GeSeSnTe in #160 by DFT (r2SCAN) -> unit cell dimension a 4.206 Å, unit-cell parameter c 22.06 Å
hafnium zirconium selenide Hf2ZrSe6 in #148, atomically thin sheet, number of layers: 1 by PBE+D3(BJ) -> ⟨dNN⟩ 2.677 Å, thickness t measured between outermost atomic centres 3.176 Å, unit cell dimension a 6.477 Å
MgO3Si(0 0 1) in #12, 22.2 Å thick film by DFT (PBE) -> computed E_gap 2.68 eV; vs lab value: bulk MgO3Si (enstatite, Pbca): band gap 8.8 eV (300 K, normal-incidence specular reflectance)
Al6As2P3Sb in #5, neutral missing P atom (site 2 of 2), 36-atom host supercell by DFT (PBEsol) -> average outward movement of the atoms coordinating the defect site -0.176 Å, largest host-atom relaxation distance 0.479 Å
Br2Cl4Cs2Ti(1 1 0) in #44, 6.0 Å thick film by DFT (PBE) -> electron affinity (EA) 4.39 eV
aluminum oxide Al2O3 in #148, (11-20) slab, 9.6 Å thick film by DFT (LDA) -> electron affinity (EA) 4.13 eV; vs lab value: Al2O3 (phase not stated): electron affinity 1.92 eV
rock-salt PbSe(0 0 1) in #225, 12.2 Å thick film by DFT (LDA) (remark: doubtful: it includes the strain energy of another functional's geometry) -> surface energy 0.30 J m-2
LuF3 in P-3m1, (10-10) surface, 10.1 Å film by HSE06@PBE -> computed Eg (direct) 9.243 eV
GeSc2Te4(1 0 0) in #119, 5.9 Å thick film by DFT (PBEsol) -> computed E_gap 0.90 eV
thorite (O4SiTh), neutral O interstitial, 36-site supercell, all Δμ = 0 relative to the elemental phases by DFT (PBEsol) -> E_f 1.45 eV
scandium aluminum nitride Sc3Al2N5 in #166, Hf incorporated on the Sc sublattice (site 1 of 2), dopant: Hf, 11.1% by DFT (PBEsol) -> computed width of the largest electronic gap close to EF 0.346 eV, computed HOMO-LUMO energy gap ΔEHL 0.000 eV
Fe2P-type Pt2Ge in P-62m, (10-10) surface, 17.6 Å film by DFT (PBE) (remark: doubtful: it includes the strain energy of another functional's geometry) -> surface energy 1.25 J m-2
Au2Cu5 intermetallic in #12, (1 0 0) slab, 8.7 Å thick film by DFT (PBE) -> electron work function 4.67 eV
Nb4TaVC2N4 in Cm by DFT (PBEsol) -> computed E_gap 0.00 eV
tantalum niobium oxide TaNbO5 in #31, (1 0 0) slab, 7.7 Å thick film by revTPSS (remark: doubtful: it includes the strain energy of another functional's geometry) -> surface energy 0.58 J m-2
H2Mg2O3 in #164, atomically thin sheet, number of layers: 3 by PBE+D3(BJ) -> electron affinity (EA) 1.01 eV